1. Pt3ZnO6 in Cmmm, #65: HSE06 formation enthalpy -0.7 eV per atom
2. UNa2TeO7 in Ama2, #40: AMSET without the carriers' screening of phonons (r2SCAN's bands fitted to HSE06's, with spin-orbit coupling) polar optical phonon (POP) fraction of intrinsic electron scattering at 900 K 63 %, AMSET n-type PF_best/PF_worst at 900 K and the optimal doping for the best axis 2.4, maximum n-type power factor along the best axis at 900 K (AMSET) 0.2 μW/(cm K²), AMSET n-type conductivity at 900 K for n = 10¹⁹ cm⁻³ 0.00 S/cm, electron mobility at n = 10¹⁹ cm⁻³ and 900 K (AMSET) 0.0 cm²/(V s)
3. Al2Nb3TiC2 in P3m1, #156: r2SCAN shear modulus 122 GPa, elastic modulus 297 GPa
4. CrCuO4 in P-1, #2: r2SCAN+U atomic volume 12 Å³ per atom
5. CdMgGe2P4 in I-4, #82: r2SCANh theoretical band gap 2.2 eV
6. Er3B5O12 in Pmna, #53: r2SCAN (remark: 4f moments left out) magnetization M 0.0 μB per atom
7. Mg3HgTe4 in P-43m: r2SCAN phonon thermal conductivity κ_ph in the direction where it is highest, from the Boltzmann equation with r2SCAN at 300 K 2.54 W m-1 K-1
8. In2Ba4O in I41/amd, #141: r2SCAN formation enthalpy -1.2 eV per atom
9. CuMnGaS3 in Cm: HSE06 theoretical band gap 2.0 eV
10. AuCaP in P63/mmc, #194: r2SCAN theoretical band gap 0.0 eV
11. Bi2Au2Ca3(041) surface in Cmmm, #65: PBEsol E_surf 0.7 J/m^2
12. In2CuAsTe2 in I-4m2, #119: r2SCAN+rVV10 atomic volume 29 Å³ per atom
13. ZrBi6O12(10-10) surface in R-3, #148: r2SCAN E_surf 0.2 J/m^2
14. TbTeBr in Pmmn, #59: r2SCAN formation enthalpy -1.9 eV per atom
15. ThLa2Se5(001) surface in Pnma, #62: r2SCAN E_surf 0.5 J/m^2
16. Ta2W2O11 in R-3m: HSE06 theoretical minimum direct band gap 4.32 eV